DFT results

With r2SCAN+rVV10, we obtain for a freestanding (100)-oriented monoclinic ZrO2 (P21/c) thin film with a thickness of 6 cation layers (with 3 H2O taken up on each face per 28 Å² cell) (remark: this method missed its lab check) a surface energy (mean of both faces, relative to the crystal and free H2O at 0 K) of -0.47 J/m2 and an energy change from the bare film (per H2O taken up, negative if favorable) of -1.392 eV. Calculations on a freestanding (110)-oriented monoclinic HfO2 (P21/c) thin film with a thickness of 8 cation layers (with 1 × (O replaced by NH) on each face per 38 Å² cell) with one-shot HSE06 on r2SCAN+rVV10 orbitals and geometries (remark: not checked against measurements) yield a surface energy (mean of both faces, relative to the crystal and free NH3 and H2O at 0 K) of 1.98 J/m2, an energy relative to the bulk monoclinic (P21/c) phase and free NH3 and H2O at 0 K of 584.7 meV per cation and an energy change from the bare film (per O replaced by NH, taking up NH3 and giving off H2O, negative if favorable) of 1.095 eV. Calculations on a free-standing (101) film of 4 cation layers cut from polar orthorhombic (Pca21) Hf0.5Zr0.5O2 (polar axis c, Hf and Zr in alternate planes, with 3 H2O taken up on each face and 1 × (H⁺ taken off on the positive face and H⁺ added on the negative face) per 37 Å² cell) with PBEsol on r2SCAN+rVV10 geometries (remark: not checked against measurements) yield a surface energy (mean of both faces, relative to the crystal and free H2O at 0 K) of -0.18 J/m2, an energy relative to the bulk monoclinic (P21/c) phase and free H2O at 0 K of -46.9 meV per cation, an energy of the crystal that it was cut from relative to the bulk monoclinic (P21/c) phase of 55.2 meV per cation and an energy change from the bare film (per cell, taking up H2O, negative if favorable) of -8.655 eV.